Simulation summary

* Sc2ZrCdB4 (P-6m2, hexagonal): DFT (r2SCAN) formation energy from the elements -0.78 eV/atom
* fluorite-type NbH2 (Fm-3m), spin-orbit: if heavy: isotropic Eliashberg theory in r²SCAN isotropic Migdal–Eliashberg critical temperature 1.0 K
* Tl3AsSe3 (P213, cubic), temperature: 600, bands: hse06, carriers: holes, doping: 19: strained cells' levels (r²SCAN, without spin-orbit coupling) DP constant for holes 1.4 eV
* TiCu4Si (Cmcm, orthorhombic): DFT (r2SCAN) formation energy from the elements -0.27 eV/atom
* Hf5AuBi2 (I4/mcm, tetragonal): Meep, on r²SCAN dense-line contrast of the mask 94.4 %, best focus (BF) difference between two pitches on the photomask 5.6 nm
* Sr6Tl2Ga9Al6Ge31 (R3, rhombohedral): DFT (r2SCAN) volume per atom 23.1 Å³/atom
* BiScS3 (Pnma, orthorhombic): hybrid DFT (HSE06) calculated E_g 2.21 eV
* CuAu-type InGaAs2: hybrid DFT (HSE06) calculated E_g 0.63 eV; vs experiment: Ga0.5In0.5As (alloy, F-43m): band gap = 0.72 eV (polycrystal, 300 K, direct, n = 5e16 to 2.5e18 cm-3, photoconductivity)